Computed values

compound & symmetry & case & method & remark & computed bandgap energy [eV] \\
\hline
monoclinic HfVSi$_{2}$O$_{7}$ & C2 & pressurized to 4.5 GPa & HSE06 & - & 3.28 \\
NaLiPdF6 & P312 & - & DD-RSH-CAM & - & 8.85 \\
Si2N2O & Cmc21 & - & MS1 & - & 5.65 \\
trigonal HfZr$_{2}$S$_{2}$Se$_{4}$ & P3m1 & pressurized to 6 GPa & HISS & - & 0.81 \\
cubic HfRuIrAl & F$\bar{4}$3m & - & M11 & - & 4.34 \\
beta-Y$_{2}$Si$_{2}$O$_{7}$ & - & +1.5% equibiaxial strain in (100), other strain components zero & HSE06 & - & 6.50 \\
monoclinic Fe$_{3}$Pt$_{6}$MnNi$_{2}$ & C2/m & - & HISS & not the ground state; doubtful: it relaxed to a cell whose proportions differ from the given one's by over 8% & 0.00 \\
CaCu2Te2 & P-3m1 & - & DD-r²SCANH & - & 1.85 \\